compound  space group  case  functional  remark  result
In3Ga2As5  P4/mmm  -  GGA-PBEsol  -  enthalpy of formation 0.08 eV atom⁻¹
Cu2InBS4  I-4  -  TASK  -  conduction-band effective mass 0.29 m0
RbGaHf2O6  P4/mmm  biaxial ε∥ = +1.5%, (110) plane  MACE-MPA-0+D3(BJ) (machine-learned potential)  -  E_strained − E_unstrained 5.836 meV per atom; half-trace of the in-plane stress tensor (compression negative) 4.133 GPa
Pd7Cd  Fm-3m  -  r2SCAN meta-GGA  doubtful  density of electronic states g(E) within roughly 0.2 eV on either side of the Fermi level 1.358 states/eV per atom
Mn6NO  R-3  -  GGA-PBEsol  not the ground state; doubtful  second-order elastic constant C33 396.6 GPa; second-order elastic constant C44 93.49 GPa; Poisson's ratio (Hill) 0.342; longitudinal acoustic velocity (polycrystalline average) 7.405 km s⁻¹; transverse wave speed cT in a polycrystalline solid 3.629 km s⁻¹; elastic Debye temperature θD 575.4 K
PbGeSeO6  P312  -  r2SCAN meta-GGA  -  volume per atom 12.8 Å³ per atom
SeO2  P42/mbc  +6.75% shear strain between [110] and [001]  MGGAC  -  median optical excitation energy 7.814 eV
CsPo  Pbam  biaxial ε∥ = +1%, (001) plane  DD-r2SCANH  -  calculated Eg (direct) 1.716 eV